Computed values

Crystal, Case, Method, Remark, "Defect level +2/0 below EC (positive = below the CBM), with each charge state at its minimum-energy site [eV]"
"oxygen vacancy, amorphous InGaZnO4, 270 K/ps cooling", 168-atom sample no. 1, HSE06 (relaxed in HSE06), a learned potential made the glass; not checked against measurements; the RPA puts such levels lower in energy; corrected for the glass's own relaxation, -0.17